{"formula": "RuCd3Zn4Sn8Sb16", "sg": "I-4, #82", "xc": "r2SCAN+rVV10", "mass per unit volume [g/cm³]": 5.80, "E_compound − E_competing phases [meV per atom]": 73, "atomization energy per atom [eV atom⁻¹]": 2.82, "N(EF) [per eV per atom]": 0.17}
{"formula": "calcium palladium silicide (CaPdSi)", "sg": "P2_1/c, #14", "xc": "revTPSS", "mass per unit volume [g/cm³]": 5.05, "N(EF) [per eV per atom]": 0.43}
{"formula": "lead zirconium oxide (Pb2Zr3O8)", "sg": "C2/m, #12", "xc": "DFT-r2SCAN", "mass per unit volume [g/cm³]": 6.49, "E_compound − E_competing phases [meV per atom]": 91, "atomization energy per atom [eV atom⁻¹]": 6.38}
{"formula": "strontium manganese oxide (Sr3Mn2O7)", "sg": "I4/mmm, #139", "xc": "DFT-r2SCAN", "mass per unit volume [g/cm³]": 5.59, "E_compound − E_competing phases [meV per atom]": 13, "atomization energy per atom [eV atom⁻¹]": 5.35}
{"formula": "MnGeO4", "sg": "I41md", "xc": "r2SCAN+U", "mass per unit volume [g/cm³]": 5.70, "E_compound − E_competing phases [meV per atom]": 1}
{"formula": "dysprosium tantalum germanide (Dy2Ta3Ge4)", "sg": "P2_1/c, #14", "xc": "DFT-r2SCAN", "mass per unit volume [g/cm³]": 11.54, "E_compound − E_competing phases [meV per atom]": -56, "N(EF) [per eV per atom]": 0.42}
{"formula": "ThCr2Si2-type SrCo2Si2", "sg": "I4/mmm", "xc": "DFT-PBEsol", "mass per unit volume [g/cm³]": 5.46, "E_compound − E_competing phases [meV per atom]": 18, "N(EF) [per eV per atom]": 0.38}
{"formula": "lanthanum platinum telluride (La4PtTe3)", "sg": "Cmmm, #65", "xc": "DFT-r2SCAN", "mass per unit volume [g/cm³]": 7.11, "E_compound − E_competing phases [meV per atom]": 27, "atomization energy per atom [eV atom⁻¹]": 5.20, "N(EF) [per eV per atom]": 0.67}
{"formula": "NiGeP", "sg": "P2_1/c, #14", "xc": "DFT-r2SCAN", "mass per unit volume [g/cm³]": 6.23, "E_compound − E_competing phases [meV per atom]": 47, "atomization energy per atom [eV atom⁻¹]": 4.25, "N(EF) [per eV per atom]": 0.13}
{"formula": "copper beryllium tin sulfide (Cu2BeSnS4)", "sg": "I-42m, #121", "xc": "r2SCAN+rVV10", "mass per unit volume [g/cm³]": 4.39, "E_compound − E_competing phases [meV per atom]": 25, "atomization energy per atom [eV atom⁻¹]": 4.11}
{"formula": "manganese scandium oxide (MnSc2O4)", "sg": "Imma, #74", "xc": "DFT-r2SCAN", "mass per unit volume [g/cm³]": 4.05, "E_compound − E_competing phases [meV per atom]": 88, "atomization energy per atom [eV atom⁻¹]": 6.45}
{"formula": "nickel zirconium germanide (Ni2ZrGe)", "sg": "Pnma, #62", "xc": "DFT-r2SCAN", "mass per unit volume [g/cm³]": 8.18, "E_compound − E_competing phases [meV per atom]": 70, "atomization energy per atom [eV atom⁻¹]": 5.32, "N(EF) [per eV per atom]": 0.48}
{"formula": "intermetallic U2Tc", "sg": "Cmmm, #65", "case": "without spin polarization", "xc": "r2SCAN+rVV10", "mass per unit volume [g/cm³]": 17.50, "atomization energy per atom [eV atom⁻¹]": 6.15, "N(EF) [per eV per atom]": 1.748}
{"formula": "Fe3Se4S2", "sg": "Pm, #6", "xc": "DFT-r2SCAN", "mass per unit volume [g/cm³]": 6.52, "E_compound − E_competing phases [meV per atom]": 47, "atomization energy per atom [eV atom⁻¹]": 3.68}
{"formula": "cadmium tin bismuth antimonide (CdSnBiSb)", "sg": "R3m, #160", "xc": "r2SCAN+rVV10", "mass per unit volume [g/cm³]": 6.45, "E_compound − E_competing phases [meV per atom]": 129, "atomization energy per atom [eV atom⁻¹]": 2.45, "N(EF) [per eV per atom]": 0.28}
{"formula": "Rh3InSnSe2", "sg": "R-3m", "xc": "DFT-r2SCAN", "mass per unit volume [g/cm³]": 8.85, "E_compound − E_competing phases [meV per atom]": -3, "atomization energy per atom [eV atom⁻¹]": 4.37}
{"formula": "Mg2Ir5AlB2", "sg": "P4/mbm", "xc": "DFT-r2SCAN", "mass per unit volume [g/cm³]": 13.68, "E_compound − E_competing phases [meV per atom]": -55, "atomization energy per atom [eV atom⁻¹]": 6.15, "N(EF) [per eV per atom]": 0.25}
{"formula": "cubic barium titanate", "sg": "Pm-3m, #221", "xc": "DFT-r2SCAN", "mass per unit volume [g/cm³]": 6.08, "atomization energy per atom [eV atom⁻¹]": 6.45, "expt.": "density = 6.02 g/cm³ (cubic)"}
{"formula": "strontium scandium oxide (Sr3Sc4O9)", "sg": "R3, #146", "xc": "DFT-r2SCAN", "mass per unit volume [g/cm³]": 4.45, "E_compound − E_competing phases [meV per atom]": 39, "atomization energy per atom [eV atom⁻¹]": 6.47}
{"formula": "columbite calcium metaniobate", "xc": "DFT-r2SCAN", "mass per unit volume [g/cm³]": 4.72, "E_compound − E_competing phases [meV per atom]": -34, "atomization energy per atom [eV atom⁻¹]": 6.68, "expt.": "density = 4.72 g/cm³"}
{"formula": "scandium zirconium nitride (Sc3Zr4N8)", "sg": "P-1, #2", "xc": "DFT-r2SCAN", "mass per unit volume [g/cm³]": 5.44, "E_compound − E_competing phases [meV per atom]": 42, "atomization energy per atom [eV atom⁻¹]": 6.83, "N(EF) [per eV per atom]": 0.15}
{"formula": "Ga2AlAsSe3", "sg": "Cm, #8", "xc": "r2SCAN+rVV10", "mass per unit volume [g/cm³]": 4.77, "E_compound − E_competing phases [meV per atom]": 51, "atomization energy per atom [eV atom⁻¹]": 3.68}
{"formula": "intermetallic Ta2Nb3Mo2", "sg": "R-3m, #166", "xc": "DFT-r2SCAN", "mass per unit volume [g/cm³]": 11.46, "E_compound − E_competing phases [meV per atom]": 11, "atomization energy per atom [eV atom⁻¹]": 6.74, "N(EF) [per eV per atom]": 0.94}
{"formula": "HfTaBe4", "sg": "P6/mmm", "xc": "DFT-r2SCAN", "mass per unit volume [g/cm³]": 8.98, "E_compound − E_competing phases [meV per atom]": 17, "atomization energy per atom [eV atom⁻¹]": 5.14, "N(EF) [per eV per atom]": 0.35}
{"formula": "orthorhombic perovskite calcium ruthenium trioxide", "xc": "DFT-r2SCAN", "mass per unit volume [g/cm³]": 5.54, "E_compound − E_competing phases [meV per atom]": -30, "atomization energy per atom [eV atom⁻¹]": 5.46, "N(EF) [per eV per atom]": 0.37}
{"formula": "LuTe3 (lutetium tritelluride)", "sg": "Cmcm, #63", "xc": "optB86b-vdW", "mass per unit volume [g/cm³]": 7.96, "E_compound − E_competing phases [meV per atom]": -3, "N(EF) [per eV per atom]": 0.25}
{"formula": "cobalt niobium telluride (CoNb4Te4)", "sg": "Pbam, #55", "xc": "r2SCAN+rVV10", "mass per unit volume [g/cm³]": 6.68, "E_compound − E_competing phases [meV per atom]": -19, "atomization energy per atom [eV atom⁻¹]": 5.16, "N(EF) [per eV per atom]": 0.48}
{"formula": "zinc beryllium oxide (ZnBeO2)", "sg": "I-42d, #122", "xc": "r2SCAN+rVV10", "mass per unit volume [g/cm³]": 4.94, "E_compound − E_competing phases [meV per atom]": 38, "atomization energy per atom [eV atom⁻¹]": 5.10}
{"formula": "yttrium aluminum selenide (Y2AlSe)", "sg": "Cmcm, #63", "xc": "DFT-r2SCAN", "mass per unit volume [g/cm³]": 4.78, "E_compound − E_competing phases [meV per atom]": -39, "atomization energy per atom [eV atom⁻¹]": 4.89, "N(EF) [per eV per atom]": 0.42}
{"formula": "Sc2Si2O7 (scandium disilicate)", "sg": "P2_1/c, #14", "xc": "r2SCAN+rVV10", "mass per unit volume [g/cm³]": 3.38, "E_compound − E_competing phases [meV per atom]": 65, "atomization energy per atom [eV atom⁻¹]": 6.88, "expt.": "Sc2Si2O7 (C2/m): density = 3.39 g/cm³"}
{"formula": "calcium thulium indium selenide (Ca2TmInSe5)", "sg": "Cmc2_1, #36", "xc": "r2SCAN+rVV10", "mass per unit volume [g/cm³]": 5.51, "E_compound − E_competing phases [meV per atom]": 54}
{"formula": "BeGeSb2", "sg": "I-42d, #122", "xc": "r2SCAN+rVV10", "mass per unit volume [g/cm³]": 5.38, "E_compound − E_competing phases [meV per atom]": 15, "atomization energy per atom [eV atom⁻¹]": 3.37}